Simulation summary

| Compound | Symmetry | System | Method | Remark | Result | measured |
|---|---|---|---|---|---|---|
| Zr5Ti2N7 | I4/mmm | Nb substituting for Ti, 25% Nb | HSEsol | - | near-Fermi-level density of states (DOS, window half-width ≈ 0.4 eV) 0.313 states/eV per atom | - |
| Cs2CdSbH | P21/m | - | mBEEF | - | cell volume per atom 40.6 Å^3/atom | - |
| ordered GaTe0.25Se0.75 | P2_1/m | neutral antisite selenium on the gallium sublattice (Se_{Ga}) (site 1 of 4), 32-atom cell | r2SCAN+rVV10 | - | computed largest spacing between adjacent energy levels near the Fermi level 0.671 eV; computed electronic gap between occupied and empty levels 0.331 eV | - |
| CaKSbI6 | P312 | (11-20) surface plane, 15.7 Å film | HSE06 | - | average nearest-neighbor distance 3.029 angstrom; slab thickness d between the centres of the outermost atoms 14.93 angstrom; shortest interatomic distance 2.810 angstrom | - |
| InGa3Se3S | - | sheet | r2SCAN+D3(BJ) | doubtful | VBM depth below vacuum 6.15 eV | - |
| SbSe11Cl6 | P1 | close pair | rVV10 | doubtful: the reference from which the result counts may be unsound | pair association energy (negative favors association) 0.174 eV | - |
| VTi2WC4 | C2/m | (010) surface plane, 6.0 Å film | HSE06 | - | electron work function 4.10 eV | - |
| Ru4Zr5Sc | P4/mmm | - | r²SCAN | - | near-Fermi-level density of states (DOS, window half-width ≈ 0.4 eV) 0.713 states/eV per atom | - |
| Cu2Ni3Co | P4mm | - | PET-OMat-S (machine-learned potential) | - | single-crystal elastic constant C44 111.8 GPa; νH 0.312; longitudinal sound velocity vl (polycrystalline) 5.596 km s⁻¹; transverse elastic wave velocity in the polycrystal 2.927 km s⁻¹; Debye temperature from elastic wave velocities 437.0 K | - |
| CdTe | - | - | TM | - | computed largest spacing between adjacent energy levels near the Fermi level 0.927 eV; computed electronic gap between occupied and empty levels 0.927 eV | band gap 1.56 eV (bulk) |
| Cu7Ag3 | P4/mmm | (101) surface plane, 8.4 Å film | r²SCAN | - | specific surface energy 1.48 J m-2 | - |
| Zr2RuGa8 | P4/mmm | neutral Ru-on-Zr antisite, 44-atom cell | HSE06 | - | near-Fermi-level density of states (DOS, window half-width ≈ 0.4 eV) 0.331 states/eV per atom | - |